DFT results

r2SCAN gives Pd in an interstitial position in Al7BN8 (space group Cm) (alloy with ordered site occupancies) (remark: this charge state isn't settled) a nearest-neighbour Pd–B distance, charge state -1 of 1.95 angstrom.